Task: estimate the r²SCAN+rVV10 result for a single W adatom at an A step (with a square microfacet) of Os(0001) (remark: this method missed its lab check on barriers).
Answer: upper-terrace surface diffusion activation energy, hop mechanism 0.750 eV, step-edge diffusion barrier (hopping along the step's foot) 1.567 eV, step-edge crossing barrier for a downward hop, referenced to the adatom at the upper edge 1.291 eV, ESB for a descending hop (descent transition state relative to terrace transition state) 0.531 eV, step-descent barrier by exchange, from the upper step edge 1.007 eV and Ehrlich-Schwoebel (ES) barrier, exchange mechanism, as descent saddle minus terrace saddle 0.247 eV